DFT results

crystal	space group	case	method	dNN(Co–P) at q = +1 [Å]	distance of the Co atom from the lattice site, charge +1 [Å]	dNN(Co–P) at q = 0 [Å]	distance of the Co atom from the lattice site, charge 0 [Å]	dNN(Co–P) at q = -1 [Å]	distance of the Co atom from the lattice site, charge -1 [Å]
cubic InAl3P4	No. 215	Al-site Co (CoAl), atomically ordered alloy	HSE	2.33	0.01	2.35	0.01	2.37	0.01